Task: estimate the r2SCAN+U result for MgNa4Ni4O10 (#1).
Answer: VBM offset between the two spin channels 0.84 eV and energy of the other spin channel's band edge above the conduction band minimum 0.29 eV

Task: estimate the r2SCAN+rVV10 result for GePtSe3 (#12).
Answer: conduction-band effective mass 0.38 m0

Q: What does r2SCAN give for CrFeRbS3 (#11)?
A: The cell volume per atom is 22.0 A^3/atom.

Q: What does r2SCAN+rVV10 give for CdHgMg2Se4 (#121)?
A: The EFG tensor eigenvalue V_zz for Mg is 0.32 ×10²¹ V/m², the η of the EFG at Mg is 0.00, the magnitude of the Mg quadrupole coupling constant is 1.53 MHz, the highest nuclear quadrupole resonance frequency of magnesium is 0.459 MHz, the EFG tensor eigenvalue V_zz for Cd is -1.39 ×10²¹ V/m² and the η of the EFG at Cd is 0.00.

Q: What does r2SCAN give for Bi3FO4 (#15)?
A: The enthalpy of formation is -1.50 eV per atom.

Task: estimate the r2SCAN result for BFeMn (#2).
Answer: EFG tensor eigenvalue V_zz for Mn 2.15 ×10²¹ V/m², η of the EFG at Mn 0.81, magnitude of the Mn quadrupole coupling constant 17.2 MHz, highest nuclear quadrupole resonance frequency of manganese 4.69 MHz, EFG tensor eigenvalue V_zz for Fe 1.56 ×10²¹ V/m² and η of the EFG at Fe 0.30

Task: estimate the r2SCAN shifted to the HSE06 gap result for O3Rb3Tl (#14).
Answer: refractive index at 42° from [001] at a wavelength of 589 nm 1.86, n(589 nm) at 45° from the a axis 1.94 and n_b(589 nm) 1.95

Q: What does r2SCAN+rVV10 give for SbU (#166)?
A: The uranium 6d occupation number per atom is 2.4, the uranium 5f occupation number per atom is 3.0, the normalized first moment of the occupied U 5f projected density of states about E_F is -0.54 eV, the antimony 5s occupation number per atom is 1.4, the normalized first moment of the occupied Sb 5s projected density of states about E_F is -9.15 eV and the antimony 5p occupation number per atom is 3.5.

Task: estimate the r2SCAN result for MgO6WZn2 (#146).
Answer: rigidity modulus 77.2 GPa, E-modulus 199 GPa, Poisson's ratio 0.29, density ρ 6.78 g cm⁻³, bulk modulus 156 GPa and universal elastic anisotropy index 0.10

Task: estimate the r2SCAN result for Se2Zr (#11).
Answer: conduction-band effective mass 0.43 m0

Q: What does r2SCAN+rVV10 give for Br4Zr (#13)?
A: The m_h* along b is 1.4 m0, the hole effective mass m_h* at 2° to the [101] axis is 1.4 m0 and the hole effective mass m_h* at 3° to the [10−1] axis is 22 m0.

Task: estimate the HSE06 result for InLaMnSe3 (#11).
Answer: calculated bandgap 1.93 eV